{"formula": "rutile (TiO₂)", "case": "point defect Tc_{Ti}, overall spin moment 2 μB when the defect charge is -1, 3 μB when it is -2", "xc": "DD-r2SCAN", "remark": "depends on the cell's size; the host also self-traps holes; such values missed their lab check", "vertical emission energy for recombination of a valence band hole with the defect in charge state -2 [eV]": 2.28}
{"formula": "monoclinic HfO₂", "case": "nearest-neighbor N_{O}–N_{O} pair, 3-fold Hf-coordinated O site (mean distance 2.08 Å) and 3-fold Hf-coordinated O site (mean distance 2.08 Å), total magnetic moment 0 μB for q = 0 and 1 μB for q = -1, metastable configuration for q = -1", "xc": "DD-r2SCAN", "remark": "it has rearranged away from the named sites; one charge is never the lowest (negative U); the host also self-traps holes; such values missed their lab check", "vertical emission energy for recombination of a valence band hole with the defect in charge state -1 [eV]": 4.08, "vertical photoionisation energy for hole release from charge state 0 [eV]": 6.58}
{"formula": "beta-Ga₂O₃", "case": "point defect Ca_{Ga}, 6-fold O-coordinated Ga site, mean distance 2.00 Å, total magnetic moment 1 μB for q = 0 and 0 μB for q = -1", "xc": "HSE06", "remark": "such energies were too low in their lab check", "E_em for electron capture at q = 0 (vertical, if radiative) [eV]": 2.12}
{"formula": "monoclinic ZrO₂", "case": "point defect Cᵢ, spin-polarized, total moment 1 μB at charge state -1 and 0 μB at charge state -2, not the lowest-energy structure but a metastable one at charge state -2", "xc": "HISS", "remark": "one charge is never the lowest (negative U); such values missed their lab check", "E_em for electron capture at q = -1 (vertical, if radiative) [eV]": 0.49, "vertical photoionization energy for electron emission from charge state -2 [eV]": 3.02}
{"formula": "wurtzite GaN", "sg": "P63mc", "case": "In on Ga's site next to a vacancy of Ga, net spin 2 μB at charge +1 and 3 μB at charge 0", "xc": "HSE06", "remark": "the same atoms are lower as another defect; may be a broken-symmetry spin state; the spin is unsure; such energies were too low in their lab check", "E_em for electron capture at q = +1 (vertical, if radiative) [eV]": 2.18, "vertical photoionization energy for electron emission from charge state 0 [eV]": 3.01, "vertical emission energy for recombination of a valence band hole with the defect in charge state 0 [eV]": 0.20, "vertical photoionisation energy for hole release from charge state +1 [eV]": 1.03}
{"formula": "4H-SiC", "sg": "P63mc", "case": "Mg on Si's site next to interstitial C, on the quasi-cubic site of Si, net spin 1 μB at charge +1 and 0 μB at charge 0, in a metastable form at charge 0", "xc": "DD-r2SCAN", "remark": "it has rearranged away from the named sites; such values missed their lab check", "E_em for electron capture at q = +1 (vertical, if radiative) [eV]": 1.48, "vertical photoionization energy for electron emission from charge state 0 [eV]": 3.00, "vertical emission energy for recombination of a valence band hole with the defect in charge state 0 [eV]": 0.51, "vertical photoionisation energy for hole release from charge state +1 [eV]": 2.03}
{"formula": "beta-Si₃N₄", "case": "nearest-neighbor Si_{N}–Hᵢ pair, 3-coordinate N site, mean N–Si bond length 1.74 Å, spin-only moments 0 μB (charge +2) and 1 μB (charge +1), charge +2 in a higher-lying local minimum", "xc": "DD-r2SCAN", "remark": "one charge is never the lowest (negative U); the pair isn't bound at some charges; such values missed their lab check", "E_em for electron capture at q = +2 (vertical, if radiative) [eV]": 3.25, "vertical photoionization energy for electron emission from charge state +1 [eV]": 6.49, "vertical emission energy for recombination of a valence band hole with the defect in charge state +1 [eV]": 0.46, "vertical photoionisation energy for hole release from charge state +2 [eV]": 3.70}
{"formula": "bixbyite In2O3", "sg": "Ia-3", "case": "Mo on In's site next to a vacancy of In, on the In site with 6 O neighbours at a mean 2.19 Å and the In site with 6 O neighbours at a mean 2.19 Å, net spin 0 μB at charge +2 and 1 μB at charge +1, in a metastable form at charge +1", "xc": "HSE06", "remark": "one charge is never the lowest (negative U); the host also self-traps holes; such energies were too low in their lab check", "vertical emission energy for recombination of a valence band hole with the defect in charge state +1 [eV]": 1.01}
{"formula": "HfZrO₄", "sg": "Pc, monoclinic", "case": "nearest-neighbor V_{O}–V_{O} pair, two O sites: 2 Hf + 1 Zr at d̄ = 2.11 Å, and 2 Hf + 2 Zr at d̄ = 2.19 Å, M = 0 μB (q = +2), 1 μB (q = +1)", "xc": "DD-r2SCAN", "remark": "a lower electronic state was found; the host also self-traps holes; such values missed their lab check", "vertical emission energy for recombination of a valence band hole with the defect in charge state +1 [eV]": 2.96, "vertical photoionisation energy for hole release from charge state +2 [eV]": 5.42}
{"formula": "alpha-Al2O3", "sg": "R-3c", "case": "Ag on Al's site, net spin 1 μB at charge -1 and 0 μB at charge -2", "xc": "HISS", "remark": "such values missed their lab check", "E_em for electron capture at q = -1 (vertical, if radiative) [eV]": 3.52, "vertical photoionization energy for electron emission from charge state -2 [eV]": 6.75, "vertical emission energy for recombination of a valence band hole with the defect in charge state -2 [eV]": 2.70, "vertical photoionisation energy for hole release from charge state -1 [eV]": 5.93}